DFT results

We ran r2SCAN+SOC on GaCuHf₂ (Fm3̄m, no. 225) (remark: doubtful) and found that its mean carrier speed at the Fermi energy is 3.005 10⁵ m/s.